Formula & Space group & System & Method & Remark & Result \\
\hline
W (110), bare & - & reaction Mo(NtBu)2(NMe2)2 → Mo(NtBu)2(NMe2)* + NMe2* (Mo(NtBu)2(NMe2)2 = bis(tert-butylimido)bis(dimethylamido)molybdenum) at a full inhibitor layer of butanethiol (bound by BuSH → C4H9* + S* + ½ H2; 2.7 per nm²), less one molecule per cell,, 1.48 nm² cell & r2SCAN+rVV10 & - & atoms-in-molecules (AIM) charge of the reacting Mo atom at the transition state 2.05 e; atoms-in-molecules (AIM) charge of the reacting N atom at the transition state -1.21 e \\
In(OH)2(H2O)–AsH2 + H2O (aqueous In–As cleavage assisted by NH3, InAs cluster model) & - & 3 further explicit waters, etchant at 1 mol/L, a path on which the metal first binds the new group & ωB97M-V/SMD//B3LYP-D4 & this method missed its lab check; includes the metal's uptake of water; the metal may hold too few waters & Gibbs free energy of association of the separated reactants into the reactant complex at 25 °C -7.4 kJ/mol; Gibbs free energy of the first transition state (In-N bond formation) relative to the separated reactants at 25 °C 9.1 kJ/mol; G_rel of the 1st intermediate (intact bond, new metal-bound group other than H2O, T = 25 °C, referenced to separated reactants) -21.1 kJ/mol; Gibbs free energy of TS2 (3 H transfers) relative to the separated reactants at 25 °C 89.8 kJ/mol; ΔG of the second intermediate vs. separated reactants (bond intact, new ligand other than H2O on the metal, 25 °C) 25.6 kJ/mol; relative Gibbs energy of TS3 (In-N scission, 25 °C, separated reactants = 0) 61.4 kJ/mol \\
the gas-phase reaction HfCl4 + Si(OOH)(OSiH3)3 → Hf(OOSi(OSiH3)3)Cl3 + HCl & - & second reactant: a molecular model of a hydroperoxide; surface modeled: silica & r2SCAN-D4//ωB97X-D3(BJ) & not checked against measurements; the saddle lies below the separated products; another of the model's groups binds in the highest saddle, which may lie too low & ΔH‡ (298 K, singlet path, vs. separated reactants) -34.7 kJ/mol \\
gas-phase dissociative ionization e⁻ + GeCl3(Me-amd) → GeCl2(Me-amd) + Cl⁺ + 2 e⁻ & - & Me-amd: N,N'-dimethylacetamidinato & B2GP-PLYP-D3(BJ)//ωB97X-D3(BJ) & not checked against measurements & thermochemical threshold at 0 K 16.65 eV \\
freestanding (011)-oriented monoclinic ZrO2 (P21/c) thin film with a thickness of 8 cation layers & - & with 3 H2O taken up on each face per 38 Å² cell & r2SCAN+rVV10 & not checked against measurements; sensitive to the arrangement of H; the k-mesh can miss a band edge & VBM depth below the mean vacuum level of the two faces 6.06 eV; EA (average of both surfaces) 1.68 eV; calculated band-gap energy (counting any surface states) 4.4 eV \\
β-Si3N4(0001) with surface group densities of 6.0 nm⁻² (OH) and 6.0 nm⁻² (NH) & - & reaction O-H* + Ru(EtCp)(dmpd) → O-Ru(EtCp)* + Hdmpd (Ru(EtCp)(dmpd) = (2,4-dimethylpentadienyl)(ethylcyclopentadienyl)ruthenium), 1.50 nm² cell, gas at 10 Pa & transition-state theory on r2SCAN+rVV10 & this method missed its lab check on sticking probabilities; the slab has a lower form & Arrhenius Ea of the reaction from the adsorbed state at 250 °C 1.08 eV; base-10 logarithm of the Arrhenius A factor for reaction from the adsorbed precursor state in s⁻¹ at 250 °C 12.6; log10 of the rate constant from the adsorbed state in s⁻¹ at 250 °C 2.2; log10 of the back-reaction rate constant in s⁻¹ at 250 °C 8.9; log10 of the reaction probability per impingement at T = 250 °C -10.4 \\
polar orthorhombic (Pca21) Hf0.5Zr0.5O2 & - & (001) film at -2% biaxial strain, one quasi-random Hf16Zr16O64 cell & r2SCAN+rVV10 & not checked against measurements & cell parameter a 5.145 angstrom; b 4.939 angstrom; c-axis length 5.131 angstrom \\
*SiH2F2 → *SiHF2 + *H on NiSi2(111) (Si-terminated) & - & - & rev-vdW-DF2 & this method missed its lab check & transition-state energy relative to the adsorbed reactant 0.58 eV; transition-state energy relative to the gas-phase reactant 0.36 eV \\
GaAs & - & Cu substitutional on Ga, in its lowest form at each charge & HSE06 hybrid DFT & - & change in defect formation energy at -1.5% volumetric strain under hydrostatic deformation, charge state -2, Fermi level at the VBM -22 meV; change in defect formation energy at +1.5% volumetric strain under hydrostatic deformation, charge state -2, Fermi level at the VBM 19 meV; ΔEf at -2% biaxial strain in the (001) plane, lowest-energy defect orientation, q = -2, EF = E_VBM -208 meV; ΔEf at +2% biaxial strain in the (001) plane, lowest-energy defect orientation, q = -2, EF = E_VBM -256 meV; change in defect formation energy at -1% strain under uniaxial stress along [110] for charge state -2, most favorable orientation, Fermi level at the VBM -128 meV; change in defect formation energy at +1% strain under uniaxial stress along [110] for charge state -2, most favorable orientation, Fermi level at the VBM -61 meV \\
amorphous InGaZnO4 & - & O atom (bonded to 2 In, 1 Ga and 1 Zn; 2.78 Å from the defect) at interstitial H (charge -1; as a hydroxyl; nearest metals Zn at 2.4 Å, Zn at 2.5 Å, Ga at 2.5 Å, Ga at 2.5 Å and In at 2.8 Å) & r2SCAN meta-GGA & not checked against measurements; a learned potential made the glass; metals trap two of the electrons, and in HSE06 such forms are almost never as stable as charge +1; without the cell's charged background, about 0.2 eV higher per unit of positive charge; with the core hole its sign may differ & O 1s binding energy shift in the initial-state approximation, relative to the O mean in the pristine film -0.16 eV; initial-state ΔBE(O 1s) vs. the same atom without the defect -0.33 eV \\
amorphous mixed oxide of indium, gallium and zinc in the atomic proportions 1:1:4 & - & Zn atom (neighbours O at 1.94, 1.96 and 1.98 Å; H at 1.79 Å; nearest metal Zn at 2.81 Å; 1.79 Å from the defect) at interstitial H (charge 0; as H on metal; nearest metals Zn at 1.8 Å, Zn at 1.8 Å, Ga at 3.1 Å, In at 3.1 Å and Zn at 3.2 Å) & HSE06 on r2SCAN geometries & a learned potential made the glass; the structure isn't a minimum in HSE06; this form is never the stable one in HSE06 & local s spin magnetization inside the PAW sphere -0.008 electrons; atomic p spin population (PAW sphere) 0.009 electrons; d-orbital spin population in the atom's PAW sphere 0.036 electrons \\
Ru & P63/mmc & N migration by the interstitial mechanism, in the fastest direction, along [001], under 1 bar of N2, as if the solution stayed dilute and no compound formed & PBEsol + harmonic transition-state theory on rescaled r2SCAN geometries and vibrations & the same calculation in r2SCAN missed its lab check on diffusivities & log10 P (permeability in atoms/m/s, T = 100 °C) -18.3; log10 P (permeability in atoms/m/s, T = 400 °C) -2.2; log10 P (permeability in atoms/m/s, T = 800 °C) 5.4 \\
Si & Fd-3m & ordered alloy with Ge on 1 of 32 Si sites, neutral Si31Ge cell of symmetry I-43m, in tension along [111], other stresses relaxed & r2SCAN meta-GGA & - & [1-10] lateral strain at a longitudinal tensile strain of 1% -0.2 %; [1-10] lateral strain at a longitudinal tensile strain of 2.5% -0.4 %; [1-10] lateral strain at a longitudinal tensile strain of 5% -0.7 %; [1-10] lateral strain at a longitudinal tensile strain of 7.5% -1.0 %; [1-10] lateral strain at a longitudinal tensile strain of 10% -1.2 %; [1-10] lateral strain at a longitudinal tensile strain of 12.5% -1.4 % \\
oxygen vacancy near the Al2O3/Al0.25Ga0.75N(0001) interface & - & 1.1 Å into the amorphous Al2O3 from interface 1, the Ga face, (0001), of Al0.25Ga0.75N against Al2O3, at a site bonded to 2 Al + 1 Ga & HSE06 hybrid DFT & one site in one model; a metastable level; this method missed its lab check; includes rebonding & position of the vertical +1 → 0 level above the top of the valence band of Al0.25Ga0.75N 3.79 eV; lattice relaxation energy following the vertical +1 → 0 transition 1.20 eV; position of the vertical 0 → +1 level above the top of the valence band of Al0.25Ga0.75N 1.21 eV; lattice relaxation energy following the vertical 0 → +1 transition 1.39 eV; configuration-coordinate difference ΔQ between the +1 and 0 charge states 4.3 amu^½ Å \\
amorphous mixed oxide of indium, gallium and zinc in the atomic proportions 1:4:1 & - & Zn atom (bonded to 5 O; 3.84 Å from the defect) at an O vacancy holding one H (charge -1; as H on metal; the missing O was bonded to 1 In and 2 Ga; nearest metals Ga at 1.5 Å, In at 1.6 Å, Ga at 2.3 Å, Ga at 3.3 Å and Zn at 3.6 Å) & r2SCAN meta-GGA & not checked against measurements; a learned potential made the glass; metals trap two of the electrons, and in HSE06 such forms are almost never as stable as charge +1; without the cell's charged background, about 0.2 eV higher per unit of positive charge; with the core hole its sign may differ & Zn 1s binding energy shift in the initial-state approximation, relative to the Zn mean in the pristine film -0.21 eV; initial-state ΔBE(Zn 1s) vs. the same atom without the defect 0.01 eV \\
amorphous mixed oxide of indium, gallium and zinc in the atomic proportions 3:1:2 & - & O atom (of a hydroxyl; neighbours Zn at 2.08 Å (which has 5 O), In at 2.27 Å (6 O), In at 2.31 Å (4 O); H at 0.976 Å; 0.98 Å from the defect) at interstitial H (charge -1; as a hydroxyl; nearest metals Zn at 2.3 Å, In at 2.4 Å, In at 2.7 Å, In at 2.8 Å and In at 3.0 Å) & LAK on r2SCAN geometries & such values missed their lab check; a learned potential made the glass; metals trap two of the electrons, and in HSE06 such forms are almost never as stable as charge +1; includes a lasting rearrangement of the glass & ¹⁷O C_Q -6.21 MHz; asymmetry ηQ of the quadrupole coupling tensor 0.22 \\
nitrogen incorporated in place of oxygen in an amorphous oxide of In, Ga and Zn in the atomic ratio 1:1:2 & - & at an O site originally bonded to Ga at 1.79 Å, Ga at 1.85 Å, Zn at 1.94 Å, Fermi level at the conduction band minimum, against ½N2 and ½O2 & r2SCAN meta-GGA & a learned potential made the glass; not checked against measurements, and a related check on crystals missed; a single hole may be bound too weakly; one site in one model & formation energy in charge state 0 4.56 eV \\
Pt (111), bare & - & reaction Ru(tmm)(CO)3 → C7H5O3Ru* + H* (by C-H scission; Ru(tmm)(CO)3 = tricarbonyl(trimethylenemethane)ruthenium) at a full inhibitor layer of butanethiol (bound by BuSH → C4H9S* + ½ H2; 5.4 per nm²), less one molecule per cell,, 1.67 nm² cell, gas at 10 Pa & transition-state theory on optB88-vdW//r2SCAN+rVV10 & not checked against measurements; an unconfirmed saddle; with estimated vibrations & Arrhenius Ea of the reaction from the adsorbed state at 250 °C 1.29 eV; log10 of the rate constant from the adsorbed state in s⁻¹ at 250 °C -0.7; log10 of the back-reaction rate constant in s⁻¹ at 250 °C 8.9; log10 of the reaction probability per impingement at T = 250 °C -11.6 \\
HfAl & Cmcm & antisite disorder, long-range order parameter 0.75, where 1 is ordered and 0 random & DFT (PBEsol) & a cell changed shape, which a film might not allow & N(EF) 0.66 states/(eV atom); excess energy per atom over the defect-free crystal 0.113 eV atom⁻¹ \\
monolayer MoS2 on a polar monolayer of CuInP2Se6 & - & 2×2 on 1×1 cells, the polar layer strained to fit, the polar layer's dipole towards MoS2, which lies on its side with the Cu & r2SCAN+rVV10 & not checked against measurements & conduction band offset ΔEc (MoS2 minus polar layer) -0.321 eV; vacuum-aligned CBM of MoS2 (vacuum reference below the polar layer) -4.671 eV \\
an isolated pair of neutral Ge and Pb atoms & - & lowest electronic state found, classical scattering by the repulsive part of the potential, by centre-of-mass energy & scalar-relativistic LDA & not checked against measurements & momentum-transport cross section for collisions at 100 eV 4.82 Å²; momentum-transport cross section for collisions at 300 eV 3.18 Å²; momentum-transport cross section for collisions at 1000 eV 1.83 Å²; momentum-transport cross section for collisions at 3000 eV 1.01 Å² \\
tetragonal (P42/nmc) ZrO2 with Ge on 12.5% of the cation sites & - & stress-free, one quasi-random Zr28Ge4O64 cell & r2SCAN meta-GGA & not checked against measurements; the tetragonal cell is distorted, and is tetragonal only on average & shortest lattice parameter of the pseudocubic cell 5.048 angstrom; intermediate pseudocubic lattice parameter 5.065 angstrom; longest pseudocubic lattice parameter 5.264 angstrom \\
BN & F-43m & P on B's site, charge +1, 1 unpaired electron & r2SCAN meta-GGA & - & on-site force constant of P along the softest direction 32.3 eV/Å²; on-site force constant of P along the intermediate principal axis 54.7 eV/Å²; P self-force constant along the stiffest principal axis 54.7 eV/Å² \\
gaseous AlMe(PH3) & - & name: methyl(phosphine)aluminium & ωB97M-V//ωB97X-D3(BJ) & - & Al(3s) character of the hole left by vertical ionisation 43 %; Al(3p) character of the hole left by vertical ionisation 25 %; C(2p) character of the hole left by vertical ionisation 20 %; share of the vertical-ionization hole orbital not accounted for by the isolated atoms' occupied shells 4 %; hole-orbital RMS radius (vertical ionisation) 1.9 angstrom \\